Calculated properties

When Ge-site La (La_Ge) in zinc-blende GeSi (ordered supercell, defect charge -1, La displaced from the lattice site, akin to a vacancy–interstitial complex, defect density 1e20 cm^-3, excluding scattering by free carriers) is calculated with HSE06 (partly with r2SCAN force constants) + T-matrix and Boltzmann transport (remark: the same calculation in r2SCAN missed its lab check on dopants that give free carriers; from a small supercell, whose images affect the defect strongly; the real, disordered material conducts heat much less well; rough, as an atom is too loosely held to be harmonic), the phonon thermal conductivity at room temperature with mean free paths limited to 20 nm by boundary scattering is 5.98 W/(m·K), the phonon thermal conductivity at room temperature with mean free paths limited to 100 nm by boundary scattering is 9.56 W/(m·K) and the phonon thermal conductivity at room temperature with mean free paths limited to 1000 nm by boundary scattering is 12.7 W/(m·K).

When Si-site W (W_Si) in 4H-SiC (4H, Si(k) site, neutral charge state, 2 unpaired electrons, defect concentration 1×10²⁰ cm⁻³, directionally averaged) is calculated with HSE06 (partly with r2SCAN force constants) + T-matrix and Boltzmann transport (remark: the same calculation in r2SCAN missed its lab check; leaves out scattering by the defect's spin or reorientation; from a small supercell, whose images affect the defect strongly), the κL (300 K, defect mass perturbation only) is 147 W/(m·K) and the phonon thermal conductivity at room temperature with defect-induced force-constant changes but no mass difference is 265 W/(m·K).

We ran PBEsol (partly with r2SCAN force constants) + T-matrix and Boltzmann transport on the Hf vacancy in m-HfO2 (1E20 defects/cm3, charge -4 each, free-carrier scattering off, lattice constants a < b < c) (remark: the same calculation in r2SCAN missed its lab check on dopants that give free carriers; the defect's scattering is probably a little low; the change in the bonds probably reaches beyond the atoms calculated; the host's anharmonic force constants fit less well than usual; a lower structure may have been missed; this charge state may not be the stable one) and found that its κph (∥ a, 300 K) is 8.04 W/(m·K), its b-axis lattice thermal conductivity κ_lat at room temperature is 9.31 W/(m·K) and its κph (⊥ ab, T = 300 K) is 7.14 W/(m·K).

We ran r2SCAN + T-matrix and Boltzmann transport on Al-site Cu (Cu_Al) in B3 AlAs (N_defect = 1e20 cm^-3, charge state -2, free-carrier scattering omitted) (remark: this method missed its lab check on dopants that give free carriers) and found that its κL (300 K, defect mass perturbation only) is 68.1 W/(m·K).